At the ωB97M-V/SMD//B3LYP-D4 level, SiH(SiH₃)(OH)-SiH₃ + HF₂⁻ + NH₄⁺ (aqueous Si–Si cleavage, Si cluster model) (3 additional explicit water molecules, 1 M preassociated etchant, associative pathway) (remark: this method missed its lab check; the change with temperature is unreliable) shows a Gibbs free energy of activation ΔG‡ at 80 °C for the greatest climb from the reactants or any previously reached minimum of 85.5 kJ/mol and a log10 of the Eyring rate constant per bond (s⁻¹) at 80 °C and 1 M preassociated etchant of 0.2.

At the ωB97M-V/SMD//B3LYP-D4 level, the aqueous cleavage of the W-O bond of WO2(OH)-OWO2OH (a cluster model of WO3) by HBr (3 further explicit waters, etchant at 1 mol/L, its parts already together, a path on which the metal first binds the new group) (remark: this method missed its lab check; the change with temperature is unreliable; the metal has fewer neighbors than in many solids, so may react far more easily than its film; the metal may hold too few waters; ωB97M-V's barriers on metals are below measured ones; forms with a further bridge, which can be much lower, were left out) shows a Gibbs free energy of activation ΔG‡ at 80 °C for the greatest climb from the reactants or any previously reached minimum of 60.1 kJ/mol and a log10 of the Eyring rate constant per bond (s⁻¹) at 80 °C and 1 M preassociated etchant of 4.0.

At the ωB97M-V/SMD//B3LYP-D4 level, Ge–Ge bond cleavage in Ge(GeH₃)₃-GeH₃ (Ge cluster model) by H2O, assisted by H₃PO₄, in aqueous solution (3 additional explicit water molecules, 1 M etchant, direct pathway without adduct formation) (remark: this method missed its lab check; the change with temperature is unreliable; ωB97M-V's barriers for Ge and SiGe are far above those from measured etch rates) shows a Gibbs free energy of activation ΔG‡ at 80 °C for the greatest climb from the reactants or any previously reached minimum of 187.0 kJ/mol, a per-bond log10 TST rate (rate in s⁻¹) for 1 M etchant at T = 80 °C of -14.8, a Gibbs free energy of activation ΔG‡ at 160 °C for the greatest climb from the reactants or any previously reached minimum of 201.9 kJ/mol and a per-bond log10 TST rate (rate in s⁻¹) for 1 M etchant at T = 160 °C of -11.4.

At the ωB97M-V/SMD//B3LYP-D4 level, the cleavage of the Al–N bond by HBr in water for the Al(OH)₂(H₂O)-NH₂ cluster model of AlN (pathway with the new ligand coordinating to the metal first, 3 additional explicit waters, preformed etchant complex at 1 mol/L) (remark: this method missed its lab check; the change with temperature is unreliable; the metal has fewer neighbors than in many solids, so may react far more easily than its film; the metal may hold too few waters; ωB97M-V's barriers on metals are below measured ones) shows a Gibbs free energy of activation ΔG‡ at 80 °C for the greatest climb from the reactants or any previously reached minimum of 54.5 kJ/mol and a log10 of the Eyring rate constant per bond (s⁻¹) at 80 °C and 1 M preassociated etchant of 4.8.

According to ωB97M-V/SMD//B3LYP-D4, neutral hydrolysis of the Ti–N bond of Ti(OH)₃-NHTi(OH)₃ (a model cluster for the oxidized titanium nitride surface) in water (model with 3 extra explicit waters, bond hydrolysis in pure water) (remark: this method missed its lab check; the change with temperature is unreliable; the metal has fewer neighbors than in many solids, so may react far more easily than its film; the metal may hold too few waters; ωB97M-V's barriers on metals are below measured ones; forms with a further bridge, which can be much lower, were left out) has a Gibbs free energy of activation ΔG‡ at 80 °C for the greatest climb from the reactants or any previously reached minimum of 12.2 kJ/mol, a lg(k/s⁻¹) per bond from Eyring theory in pure H2O at 80 °C of 11.1, a Gibbs free energy of activation ΔG‡ at 160 °C for the greatest climb from the reactants or any previously reached minimum of 15.1 kJ/mol and a lg(k/s⁻¹) per bond from Eyring theory in pure H2O at 160 °C of 11.1.

At the ωB97M-V/SMD//B3LYP-D4 level, the NH₂O⁻-mediated aqueous scission of the edge Si-H bond of SiH-H in a 10-atom silicon cage capped with H in (100)-face fashion (3 additional explicit water molecules, 1 M etchant, associative mechanism) (remark: this method missed its lab check; the change with temperature is unreliable) shows a Gibbs free energy of activation ΔG‡ at 80 °C for the greatest climb from the reactants or any previously reached minimum of 76.2 kJ/mol and a per-bond log10 TST rate (rate in s⁻¹) for 1 M etchant at T = 80 °C of 1.6.

At the ωB97M-V/SMD//B3LYP-D4 level, OH⁻-induced splitting of SiF₃-OSi(OH)₃ (SiO₂ model cluster) at its Si–O bond under aqueous conditions (6 additional explicit water molecules, 1 M etchant, associative mechanism) (remark: this method missed its lab check; the change with temperature is unreliable) shows a Gibbs free energy of activation ΔG‡ at 80 °C for the greatest climb from the reactants or any previously reached minimum of 58.5 kJ/mol and a per-bond log10 TST rate (rate in s⁻¹) for 1 M etchant at T = 80 °C of 4.2.

According to ωB97M-V/SMD//B3LYP-D4, OH⁻-induced splitting of Si(OH)₂F-GeH₃ (SiGe model cluster) at its Si–Ge bond under aqueous conditions (3 additional explicit water molecules, 1 M etchant, associative mechanism) (remark: this method missed its lab check; the change with temperature is unreliable; ωB97M-V's barriers for Ge and SiGe are far above those from measured etch rates) has a Gibbs free energy of activation ΔG‡ at 80 °C for the greatest climb from the reactants or any previously reached minimum of 52.2 kJ/mol and a per-bond log10 TST rate (rate in s⁻¹) for 1 M etchant at T = 80 °C of 5.2.

According to ωB97M-V/SMD//B3LYP-D4, the aqueous oxidation of the Si-H bond of Si(SiH3)F2-H (a cluster model of silicon) by peracetic acid with HF (3 further explicit waters, etchant at 1 mol/L, its parts already together, multistep oxidation) (remark: this method missed its lab check; the change with temperature is unreliable) has a Gibbs free energy of activation ΔG‡ at 80 °C for the greatest climb from the reactants or any previously reached minimum of 87.7 kJ/mol and a log10 of the Eyring rate constant per bond (s⁻¹) at 80 °C and 1 M preassociated etchant of -0.1.

According to ωB97M-V/SMD//B3LYP-D4, the Si(SiH₃)₂F-H + H₂O₂ + NH₃ reaction in water oxidizing the Si-H bond (silicon cluster model) (1 mol dm⁻³ preassociated etchant, 3 further water molecules treated explicitly, oxidation in more than one elementary step) (remark: this method missed its lab check; the change with temperature is unreliable; probably too high, as this functional overestimates saddles with a long O-O bond) has a Gibbs free energy of activation ΔG‡ at 80 °C for the greatest climb from the reactants or any previously reached minimum of 77.9 kJ/mol and a log10 of the Eyring rate constant per bond (s⁻¹) at 80 °C and 1 M preassociated etchant of 1.3.

At the ωB97M-V/SMD//B3LYP-D4 level, the aqueous oxidation of the Si-Si bond of SiF2-Si on an edge of a ten-atom cage cut from silicon and capped with H, as on a (100) face (a cluster model of silicon) by H2SO5 (3 further explicit waters, etchant at 1 mol/L, its parts already together, multistep oxidation) (remark: this method missed its lab check; the change with temperature is unreliable) shows a Gibbs free energy of activation ΔG‡ at 80 °C for the greatest climb from the reactants or any previously reached minimum of 93.5 kJ/mol, a log10 of the Eyring rate constant per bond (s⁻¹) at 80 °C and 1 M preassociated etchant of -1.0, a Gibbs free energy of activation ΔG‡ at 130 °C for the greatest climb from the reactants or any previously reached minimum of 104.0 kJ/mol and a log10 of the Eyring rate constant per bond (s⁻¹) at 130 °C and 1 M preassociated etchant of -0.6.

At the ωB97M-V/SMD//B3LYP-D4 level, the aqueous cleavage of the Si-H bond of Si(OH)3-H by OH⁻ with N(CH3)4⁺ (3 further explicit waters, etchant at 1 mol/L, its parts already together, associative path) (remark: this method missed its lab check; the change with temperature is unreliable; B3LYP-D4 and ωB97M-V disagree, so the saddle may be misplaced) shows a Gibbs free energy of activation ΔG‡ at 80 °C for the greatest climb from the reactants or any previously reached minimum of 51.5 kJ/mol and a log10 of the Eyring rate constant per bond (s⁻¹) at 80 °C and 1 M preassociated etchant of 5.2.